Calculated properties

When ordinary Si–O bond in the vicinity of the interface of amorphous Al2O3 on amorphous SiO2 (0.4 Å into the amorphous Al2O3 from interface 1, total charge 0, reaction: Si-O + HF → Si-F + H-O) is calculated with RPBE + transition-state theory with a kT/h prefactor (remark: one path at one site in one model; an end point may not be fully relaxed; not checked against measurements), the log10 kf (kf in s⁻¹, ZPE-corrected) at 125 °C is -9.7, the log10 kf (kf in s⁻¹, ZPE-corrected) at 400 °C is -0.2, the log10(k_reverse [s⁻¹]) at 125 °C, incl. ZPE is 4.6 and the log10(k_reverse [s⁻¹]) at 400 °C, incl. ZPE is 8.2.
We ran DFT-HSE06 on S replacing O paired with a vacancy on the Ga sublattice in monoclinic gallium(III) oxide (on the Ga site with 4 O neighbours at a mean 1.84 Å and the O site with 3 Ga neighbours at a mean 1.91 Å, net spin 0 μB at charge -1 and 1 μB at charge -2, in a metastable form at charge -1) (remark: the same atoms are lower as another defect; a lower electronic state was found; one charge is never the lowest (negative U); one vibration describes it poorly; such barriers missed their lab check, and real ones can be far lower) and found that its ΔEb for electron capture, q = -1 (classical, from potential energy curves along the configuration coordinate) is 0.35 eV.
When the reaction NH3(g) → N(surface) + 3/2 H2(g) on rearranged form of bare C54-TiSi2(001), after adsorbing 3.8 N per nm² (1.57 nm² cell) is calculated with rev-vdW-DF2//r2SCAN+rVV10 (remark: not checked against measurements; a rebuilt layer, which a real surface needn't reach), the integral reaction energy at this coverage, averaged from zero coverage is -0.71 eV.
We ran DFT-r2SCAN on Fe replacing N in Ta5N6 (P6_3/mcm) and found that its Bader charge on Fe is 0.47 e, its magnetic moment on the Fe atom is 2.77 μ_B, its relaxation volume ΔV_rel is 2.1 Å3, its minimum Fe-N distance is 2.21 Å and its minimum Fe-Ta distance is 2.61 Å.
When Sr replacing Hf paired with a vacancy on the O sublattice in HfZrO4 (HZO) (Pc) (an ordered alloy, in its lowest form at each charge) is calculated with DD-r2SCAN (remark: not checked against measurements), the lowest principal elastic dipole moment at charge -2 and EF = Ev (positive sign: defect expands the lattice) is 10.6 eV, the elastic dipole tensor, middle principal component, q = -2, EF at VBM, positive if the defect expands the lattice is 17.1 eV and the maximum principal elastic dipole, charge -2, EF − E_VBM = 0 (positive for expansion) is 21.1 eV.
When a Hf atom (bonded to 6 O at 2.00 to 2.30 Å; bonded to the added O; 2.7 Å into the amorphous HfO2 from the electrode's outer plane) at interstitial O (1.8 Å into the amorphous HfO2 from the electrode's outer plane) in a stack of HfO2 (amorphous) contacted on both sides by Ti3AlC(001) is calculated with LAK ΔSCF on r2SCAN geometries (remark: atoms' shifts narrowly missed their lab check; one small model of the interface; the stack's own moments are left out; a final state screened by an electron from the metal, up to 1 eV under the poorly screened one; the oxide's binding energies are probably too high), the EB^F(Hf 4f, solid) − EB^V(Hf 4f, HfF4 gas) is -8.28 eV.
When Ta interstitial migration in ZrB2 (zirconium diboride) (P6/mmm) is calculated with RPBE on r2SCAN geometries (remark: not checked against measurements; may not be converged with the cell's size), the highest saddle-point energy along the Ta diffusion path relative to bulk Ta is 14.42 eV.
When CO adsorbed on Si(111), with one F on each top Si atom (coverage 0.87 per nm², intact) is calculated with ωB97M-V//r2SCAN+rVV10 (remark: not checked against measurements; an idealized termination), the ΔE_ads (negative means binding) is -0.08 eV.
We ran rev-vdW-DF2 on an ordered monolayer of the alkyne C20H38 (R-C≡CH → RCC* + ½ H2, R = octadecyl) on pristine (111) facet of Ir (3.93 molecules per nm², 1 per cell) (remark: this kind of calculation missed its lab check; such tilts were far too large) and found that its chain tilt angle from the surface normal is 47 degrees.
We ran harmonic transition-state theory on RPBE//rev-vdW-DF2 on the reaction HCOOH* → CHOH* + O* on Ru(0001) precovered with 1.3 dmpd per nm² (1.59 nm² cell, dmpd: 2,4-dimethylpentadienyl) (remark: any barrier to entering the layer is left out) and found that its log10 of the probability of reaction per impinging gas molecule at 300 °C, provided the layer does not block it is -11.4.
When As substituting for the Si of a Si dangling bond with three N back-bonds near the interface of Si3N4 on the polar faces of Al0.25Ga0.75N (5.1 Å into the amorphous Si3N4 from interface 2, the N face, (000-1), of Al0.25Ga0.75N against Si3N4) is calculated with DFT-HSE06 (remark: one site in one model), the net spin moment, q = 0 is 0.00 μ_B, the shortest bond distance from the As atom, to a neighbouring N, charge state 0 is 1.808 Å and the q_IAO(As), charge state 0 is 0.99 e.
When thermal ALD of MoSi2 on Si-terminated hexagonal MoSi2(10-11) from MoI4, then SiH4 (doses: 10 Pa for 2 s then 100 Pa for 10 s, with 5 s purges) is calculated with a mean-field microkinetic model on RPBE//rev-vdW-DF2 (worse than guessing on published processes) (remark: this model missed its lab check; growth from the precursor alone may be false; saturation is unsure, as dense layers rebuild the surface; unlimited, CVD-like growth from an endless supply of gas, off the film's composition), the net areal density of Mo atoms added per cycle at 200 °C is 1.2 atoms/nm², the net areal density of Si atoms added per cycle at 200 °C is 0.42 atoms/nm², the net areal density of Mo atoms added per cycle at 300 °C is 25 atoms/nm², the net areal density of Si atoms added per cycle at 300 °C is 7.8 atoms/nm², the net areal density of Mo atoms added per cycle at 400 °C is 340 atoms/nm² and the net areal density of Si atoms added per cycle at 400 °C is 52 atoms/nm².